Computed values

At the r2SCAN meta-GGA level, Pd₂AuSi₄ (No. 166) shows a mean atomic volume of 16 A^3/atom. According to r2SCAN+rVV10, CuInTiTe3 (Cmcm) has a Ti spin moment magnitude (with SOC) of 0.23 μB. According to r2SCAN+U shifted to the HSE06 gap, LiTiO₂ (No. 70) has a static refractive index n(0) of 2.33, a high-frequency dielectric constant of 5.43, a refractive index at 589 nm of 2.37, an optical anisotropy Δn in the long-wavelength limit of 0.195, an optical anisotropy Δn (589 nm) of 0.175 and an energy at which direct absorption first reaches 1 per micrometre of 1.82 eV. According to r2SCAN meta-GGA, K4Np3MoO12 (Im-3m) has a J_s of 0.12 T.